| Crystal | System | Theory | Remark | Result |
|---|---|---|---|---|
| amorphous SiBCN with 8% H (modelled as Si28B24N54C8H10) | reaction B-N + CH3OH → B-OCH3 + H-N of one molecule with one B-N bond, at one 1.51 Å bond picked as typical, with the attacked B bonded to 2 N and 1 C, and the leaving N to 1 B and 2 Si at angles of 124° and 140° to the bond | r2SCAN on r2SCAN+rVV10 geometries | the same calculation in r2SCAN+rVV10 missed its lab check on reaction energies; the glass is a bond-switching model; this glass's gap and easiest reactions may be those of defects; the attacked bond doesn't fully break | reaction energy (from the free gas and the empty glass, negative if favourable) 0.51 eV |
| α-Al2O3(0001), hydroxylated, 15.3 bridging OH groups/nm² | reaction O-H* + CoCp(CO)2 → O-Co(CO)2* + CpH (first ligand exchange), cell cross-section 1.37 nm² parallel to the surface | r2SCAN+rVV10 | - | H-C distance at the transition state (a bond that the reaction forms) 1.23 Å; Co-O distance at the transition state (a bond that the reaction forms) 2.36 Å; O-H distance at the transition state (a bond that the reaction breaks) 1.43 Å; Co-C distance at the transition state (a bond that the reaction breaks, shortest of 5) 2.03 Å; Co-C distance at the transition state (a bond that the reaction breaks, longest of 5) 2.46 Å; lower bound on the transition state's imaginary frequency 437 cm-1 |